Simulation summary

DFT (PBE) run on Pb2LaTaO6 (C2/m) finished: average electron effective mass = 0.36 m_0
rVV10 run on molybdenum tungsten telluride (MoWTe₄) (P6̄m2, hexagonal) finished: average electron effective mass = 0.50 m_0
revPBE+D3(BJ) run on cesium potassium chloride (CsKCl₂) (Cmcm, orthorhombic), on the lattice of CsAgCl2 finished: average electron effective mass = 0.47 m_0
DFT (LDA) run on GeSi₃O₈ (Cmmm, orthorhombic), +1.6% biaxial strain in the (001) plane, other dimensions held finished: average electron effective mass = 0.45 m_0
LAK run on Zn₂SnSiN₄ (Pc, monoclinic) finished: average electron effective mass = 0.22 m_0
DFT (PBE) run on rock-salt LiCl (Fm-3m) finished: average electron effective mass = 0.47 m_0
PBE+D3(BJ) run on Cd₇S₃Se₂Te₂ (Imm2, orthorhombic), +1% biaxial strain in the (010) plane finished: average electron effective mass = 0.07 m_0
DFT (LDA) run on LaYSc2O6 (Cm), +0.75% uniaxial strain along [100] finished: average electron effective mass = 1.35 m_0
DFT (PBE) run on lead bismuth tantalum oxide (Pb₂BiTaO₆) (Amm2, orthorhombic), +0.8% biaxial strain in the (001) plane finished: average electron effective mass = 0.60 m_0
DFT (PBE) run on cadmium mercury zinc sulfide (CdHgZn₂S₄) (P3m1, trigonal) finished: average electron effective mass = 0.10 m_0
DFT (r2SCAN) run on GaAlBN₃ (P3m1, trigonal), at 9 GPa finished: average electron effective mass = 0.40 m_0
r2SCAN+D3(BJ) run on Bi₂Sb₄SeTe₈ (Cm, monoclinic) (remark: doubtful) finished: average electron effective mass = 0.15 m_0